Computed values

cubic ordered BeSe₀.₂₅S₀.₇₅ (P4̄3m, no. 215) by PET-OMat-S (machine-learned potential) → atomic volume 15.2 Å³ per atom
SnSi2O6 (C2), at 6 GPa by DFT (PBE) → atomic volume 12.7 Å³ per atom